Calculated properties

* CaIr2In2 (space group I4/mmm): TPSS electronic DOS in a window of about ±0.2 eV centered on the Fermi energy 0.450 states/eV per atom
* WNi2 (space group I4/mmm): MS-PBEl electronic DOS in a window of about ±0.2 eV centered on the Fermi energy 0.510 states/eV per atom, mean Fermi speed 1.988 10⁵ m/s